Crystal, System, Method, Remark, Result
the reaction SiF3N(CH3)2* → SiF2N(CH3)2* + F* on Si-terminated Mo3Si(110), -, optB88-vdW//rev-vdW-DF2, not checked against measurements, reaction energy (each species adsorbed separately) -0.72 eV
the second transition state in the aqueous cleavage of the Si-N bond of Si(NH2)3-NHSiF3 (a cluster model of silicon nitride) by F⁻, "3 further explicit waters, etchant at 1 mol/L, associative path; at this point: Si-N breaks", B3LYP-D4/C-PCM, -, Si-N distance (bond to the leaving group) 3.264 Å; magnitude of the imaginary frequency 52 cm-1
dimer-reconstructed Si(100)-(2×1) surface with each dimer atom capped by one H, "etch step (*O)(*Si)(*SiH)SiH + HCl(g) → (*O)(*Si)SiHCl + *SiH2 (HCl breaking the Si-Si dimer bond; O inserted in one of its back bonds), lateral cell area of 1.18 nm²", RPBE//r2SCAN+rVV10, r2SCAN+rVV10 missed its lab check on barriers, activation barrier (from the adsorbed state) 1.59 eV; transition-state energy (relative to the separated reactants) 1.61 eV; reverse barrier 2.34 eV
bare monoclinic HfO2(-111), "N atom (bonded to O of the surface) of reacted NF3 (split into NO (with O from the slab, with no bond to the surface) and 3 × F (on Hf)), coverage 0.76 per nm²", r2SCAN+rVV10, other products may be lower, bond length N-O (to the surface) 1.10 Å; height above the adsorbate-free surface's top heavy atom 1.5 Å